Computed values

formula  space group  case  functional  remark  ω_max(Γ) [1/cm]  expt.
ZnSnF6  Pm  -  PBE+D3(BJ)  without LO-TO splitting  581  -
Li₂SnWO₆  No. 146  -  PET-OMat-S (machine-learned potential)  without LO-TO splitting  829  -
cubic perovskite lead titanate  -  -  PBE  without LO-TO splitting  464  PbTiO3 (tetragonal, P4mm): highest zone-centre phonon = 794 cm⁻¹ (single crystal, A1(LO3) mode, Raman)
LiBGeO₄  No. 82  +1.2% biaxial strain in the (001) plane  SevenNet-0 (machine-learned potential)  without LO-TO splitting  861  -
ordered Cd₀.₅Hg₀.₅Te  No. 156  at 4 GPa  r²SCAN  without LO-TO splitting  162  -
hcp Li  P63/mmc  +2% uniaxial strain along [11-20]  PET-MAD-S 1.6 (machine-learned potential)  without LO-TO splitting  301  -
FeCuSi₂  No. 31  -  PET-OMat-S (machine-learned potential)  doubtful: it relaxed to a cell whose proportions differ from the given one's by over 8%; without LO-TO splitting  409  -
HfZrP2I2  -  sheet  LDA  without LO-TO splitting  343  -
B2 W₀.₅Mo₀.₅  No. 221  +0.75% biaxial strain in the (001) plane  PBE  without LO-TO splitting  179  -
ordered Cd₀.₅Zn₀.₅Te  No. 156  -  PET-OMat-S+D3(BJ) (machine-learned potential)  without LO-TO splitting  177  -
ordered Sr₀.₅Ca₀.₅SnO₃  No. 123  -  rigid-ion Morse (force field)  without LO-TO splitting  836  -
RhAl (rhodium aluminide)  No. 187  -  r²SCAN  without LO-TO splitting  362  -
ZrSn₃S₈  No. 166  +0.75% biaxial strain in the (0001) plane  PBE  without LO-TO splitting  315  -
ordered Mg₀.₅Cd₀.₅S  No. 166  -1.6% uniaxial strain along [11-20]  PBE  without LO-TO splitting  276  -
Pt₃Cu₄Al₅  No. 35  -  SevenNet-0 (machine-learned potential)  doubtful: it relaxed to a cell whose proportions differ from the given one's by over 8%; without LO-TO splitting  416  -
YPbPS  No. 123  -  PBE  without LO-TO splitting  198  -